Calculated properties

C2MoTa (space group P-3m1, No. 164) | DFT-LDA | density of electronic states g(E) within roughly 0.2 eV on either side of the Fermi level 0.551 states/eV per atom | Fermi velocity averaged over the Fermi surface 3.991 10⁵ m/s | Voigt–Reuss–Hill shear modulus 208.1 GPa | Hill-averaged Young's modulus 520.6 GPa | C11 554.9 GPa | C12 159.3 GPa
AuInBi (space group P4/nmm), on the lattice of AuInSb | DFT (PBEsol) | density of electronic states g(E) within roughly 0.2 eV on either side of the Fermi level 0.378 states/eV per atom
P2Rh2Sr (space group I4/mmm, No. 139) | DFT (PBE) | density of electronic states g(E) within roughly 0.2 eV on either side of the Fermi level 0.684 states/eV per atom
HfNi2Al (space group Fm-3m), on the lattice of HfPd2Al | DFT (PBEsol) | density of electronic states g(E) within roughly 0.2 eV on either side of the Fermi level 0.784 states/eV per atom | Fermi velocity averaged over the Fermi surface 3.754 10⁵ m/s | highest spin moment of any atom 0.000 μ_B
C2VW (space group R3m, No. 160) | DFT (r2SCAN) | density of electronic states g(E) within roughly 0.2 eV on either side of the Fermi level 0.582 states/eV per atom | Fermi velocity averaged over the Fermi surface 4.027 10⁵ m/s | isotropically averaged Drude plasma energy 4.963 eV | in-plane Drude plasma frequency 4.956 eV | intraband plasma frequency ωp (E ∥ c) 4.977 eV | ρ × λ (directional average) 9.016 10⁻¹⁶ Ω m²
Cu3Au-type Ir3Ti | WC | density of electronic states g(E) within roughly 0.2 eV on either side of the Fermi level 0.679 states/eV per atom | Fermi velocity averaged over the Fermi surface 4.879 10⁵ m/s
4H-silver (space group P63/mmc, No. 194), at 7.5 GPa | DFT (PBEsol) | density of electronic states g(E) within roughly 0.2 eV on either side of the Fermi level 0.266 states/eV per atom | Fermi velocity averaged over the Fermi surface 13.65 10⁵ m/s | isotropically averaged Drude plasma energy 9.122 eV | in-plane Drude plasma frequency 9.086 eV | intraband plasma frequency ωp (E ∥ c) 9.192 eV | ρ × λ (directional average) 8.281 10⁻¹⁶ Ω m²; vs measured: Ag (Fm-3m) at ambient pressure: plasma energy 8.88 eV (Drude fit to reflectance), plasma energy 9.1 eV (Drude model parameter), plasma energy 9.2 eV (Drude fit with constant interband permittivity)
CaPd2Si2 (space group I4/mmm, No. 139) | LAK | density of electronic states g(E) within roughly 0.2 eV on either side of the Fermi level 0.493 states/eV per atom